When the band of the symmetric N-C stretch of CH3 bonded to N (one mode per cell) at the reacting site after the step SiMe3(NMe2) → SiMe3* + NMe2* on bare InAs(110) (1.6 nm² cell) is calculated with r2SCAN+rVV10 (remark: the product may have lower forms), the harmonic wavenumber is 960 cm⁻¹ and the ν̃_harm with H replaced by ²H is 832 cm⁻¹.

We ran harmonic transition-state theory on rev-vdW-DF2 on the reaction Ni(tmeda)Cl2* → Ni(CH3N(CH2)CH2CH2N(CH3)CH3)Cl2* + H* on Ni/Si-terminated NiSi(111) precovered with 7.8 Ni per nm² (1.54 nm² cell, tmeda: tetramethylethylenediamine) (remark: this method missed its lab check on clean surfaces' barriers; an adsorbed state may be short-lived; it may split as it lands; may be too fast, as any rise to the separated fragments isn't counted) and found that its log₁₀ of the forward rate constant kf (s⁻¹) at 200 °C is 3.0, its log₁₀ of the forward rate constant kf (s⁻¹) at 300 °C is 4.7 and its log₁₀ of the forward rate constant kf (s⁻¹) at 400 °C is 5.9.